harmonic transition-state theory on optB88-vdW//rev-vdW-DF2 run on surface step Nb(CH₃)* → Nb* + CH₃* on the Si-terminated (101̄2) facet of NbSi₂ at 9.8 Si/nm² precoverage, 1.53 nm² cell (remark: the same calculation in rev-vdW-DF2 missed its lab check on clean surfaces' barriers; the surface itself rearranges) finished: decadic logarithm of the forward rate coefficient in s⁻¹ at 200 °C = 4.9, decadic logarithm of the forward rate coefficient in s⁻¹ at 300 °C = 6.0, decadic logarithm of the forward rate coefficient in s⁻¹ at 400 °C = 6.8, log10(k_rev/s⁻¹) at 300 °C, per site at unit coverages = 1.2
harmonic transition-state theory on RPBE//rev-vdW-DF2 run on *HCOOH → *CHOH + *O on CH₂CHCH₂*-precovered Ru(0001), 2.9 CH₂CHCH₂* nm⁻², 1.02 nm² cell (remark: any barrier to entering the layer is left out) finished: log10(sr) at 300 °C, with sr the reactive sticking coefficient without blocking by the layer = -13.7
PBEsol ΔSCF on HSE06 geometries run on amorphous Al₂O₃/amorphous InGaZnO₄ heterostructure, O atom (bonded to 4 Al at 1.85 to 1.98 Å; 4.0 Å from the defect's centre; 1.1 Å into the amorphous Al2O3 from the interface) at an O vacancy (charge +2; 5.1 Å into the amorphous Al2O3 from the interface) in a stack (remark: atoms' shifts narrowly missed their lab check; one small model of the interface; includes a wider rearrangement of the stack) finished: O 1s final-state shift, referenced to the mean peak position in the interior of the pristine amorphous Al₂O₃ = -0.04 eV
r²SCAN-D4//ωB97X-D3(BJ) run on gas-phase protolysis WH2Cp2 + CH3C(O)OH → WH(CH3C(O)O)Cp2 + H2 (remark: the same calculation in ωB97M-V missed its lab check on transition metals' reaction enthalpies) finished: enthalpy of reaction at 298 K = -23.4 kJ/mol
PBEsol run on (110) face of zinc-blende ZnS covered with one H₂S per outermost zinc atom, with one in three molecules dissociated into SH and H, band of the scissor of SH2 bonded to Zn (the lower in wavenumber of 2 such; one mode per cell) at the reacting site after the step S-H* + SiMe3(NMe2) → S-SiMe3* + HNMe2, 1.2 nm² cell (remark: not checked against measurements; the product may have lower forms; rough, from few k-points) finished: IR intensity per cell summed over both in-plane directions = 4100 km/mol
optB88-vdW//rev-vdW-DF2 run on C₂H₂* → CHC* + H* on Ru/Si-terminated CsCl-type RuSi(110) with 14.4 Si/nm² preadsorbed, 0.97 nm² cell (remark: the same calculation in rev-vdW-DF2 missed its lab check on clean surfaces' barriers; the surface itself rearranges; an adsorbed state may be short-lived; the barrier may be too high, as the path starts above the reactants' lowest state; the barrier may be too low, as DFT didn't follow the whole path) finished: barrier height from the adsorbed reactant to the transition state = 2.01 eV
HSE06 on r²SCAN geometries run on amorphous In-Ga-Zn oxide (In:Ga:Zn = 10:1:1), O atom (bonded to 3 In; 2.93 Å from the defect) at an O vacancy holding one H (charge -1; as H on metal; the missing O was bonded to 2 In and 1 Ga; nearest metals In at 1.6 Å, In at 2.1 Å, Ga at 2.4 Å, Zn at 3.6 Å and In at 3.9 Å) (remark: such values missed their lab check; a learned potential made the glass; it may ionize in a larger cell; metals trap two of the electrons, and in HSE06 such forms are almost never as stable as charge +1) finished: electric quadrupole coupling constant C_Q of the O-17 nucleus = 6.05 MHz
r²SCAN run on hexagonal AlN (P6₃mc), substitutional C on the N site at a mixed-type threading dislocation with b = a + c, Burgers vector 1/3⟨11-23⟩, line along [0001], glide plane (1-100), lowest core structure found, one defect per 10.0 Å of line (remark: this method missed its lab check in Si; may not be converged with the cell's size) finished: binding energy to the dislocation (positive = attractive) at a Fermi level 0.9 eV above the VBM = 2.62 eV, binding energy to the dislocation (positive = attractive) at a Fermi level 3.58 eV above the VBM = 1.08 eV
HISS run on cubic BAs (F4̄3m), As_B, net spin 1 μB at charge +1 and 0 μB at charge 0 (remark: this method missed its lab check) finished: charge-state transition level (+/0) referenced to the VBM = 1.61 eV, donor ionization energy (+/0) = 0.54 eV
PBE0-D3(BJ)/SMD//B3LYP-D4 run on neutral In–N bond hydrolysis in In(OH)₂(H₂O)–NHIn(OH)₂(H₂O) (InN cluster model) in water, 3 further explicit waters, in pure water, hydrolysis (remark: this method missed its lab check; the change with temperature is unreliable; the metal has fewer neighbors than in many solids, so may react far more easily than its film; the metal may hold too few waters; ωB97M-V's barriers on metals are below measured ones; forms with a further bridge, which can be much lower, were left out) finished: base-10 logarithm of the per-bond Eyring rate (s⁻¹) in neat water at 80 °C = 5.1, base-10 logarithm of the per-bond Eyring rate (s⁻¹) in neat water at 160 °C = 6.3
r²SCAN on HSE06 geometries run on anatase TiO2 (I41/amd), Mg on Ti's site next to N on O's site, charge 0, spin 1/2, about Cs symmetry, nucleus: Ti with 6 O at 1.90 to 1.97 Å, 4.5 Å from the atom with the most spin, mean of 2 alike finished: nuclear quadrupole coupling constant CQ of ⁴⁷Ti = 11.7 MHz, atomic spin population (Voronoi partitioning) = 0.000 electrons
PBEsol on HSE06 geometries run on alpha-Al₂O₃, V_O–Ga_Al pair, charge -1, spin 1/2, about C1 symmetry finished: total aluminum spin population = 0.38 electrons, total gallium spin population = 0.28 electrons, total oxygen spin population = 0.33 electrons
r²SCAN with HSE06 band edges run on cubic ordered In₀.₂₅Al₀.₇₅As (P4̄3m), Y_In, an ordered alloy, in the growth that favours it most, with chemical potentials relative to the elements of -2.86 eV for Y and 0 eV for In (remark: the defect may not keep this charge in a larger cell; not checked against measurements) finished: defect formation energy ΔHD,q (q = +1, EF = EV) = 2.45 eV, defect formation energy ΔHD,q (q = -1, EF = EV) = 4.58 eV
RPBE//rev-vdW-DF2 run on NiCl2 adsorbed on Si-terminated NiSi2(111) precovered with 8.7 Cl per nm², 1.15 nm² cell (remark: the same calculation in rev-vdW-DF2 missed its lab check on clean surfaces; the surface itself rearranges; it may split as it lands) finished: shift in adsorption energy vs. the clean surface (positive if weaker) = 3.43 eV
PBE0-D3(BJ)/SMD//B3LYP-D4 run on the aqueous cleavage of the Sc-O bond of ScCl2(H2O)-OSc(OH)2(H2O) (a cluster model of Sc2O3) by water, 3 further explicit waters, in pure water, hydrolysis (remark: this method missed its lab check; includes the metal's uptake of water; the metal may hold too few waters; forms with a further bridge, which can be much lower, were left out) finished: Gibbs energy change ΔG for forming the prereaction complex from the separated reactants at 25 °C = -85.7 kJ/mol, Gibbs free energy of activation for Sc–O bond cleavage at 25 °C relative to the separated reactants = -35.8 kJ/mol, relative free energy of the product complex (PC) at 25 °C, with the sum of the isolated reactants set to zero = -56.4 kJ/mol
rev-vdW-DF2 run on reaction RuCp2* + H* → Ru(Cp)* + CpH* on Al-terminated RuAl(100) precovered with 16.1 H per nm², 1.61 nm² cell (remark: this method missed its lab check on clean surfaces' barriers; the clean surface's value is doubtful; DFT didn't follow the whole path; it binds differently on the clean surface; the clean surface's cell may differ in width) finished: ΔEa,app (covered − clean), with gas-phase reference states = -1.36 eV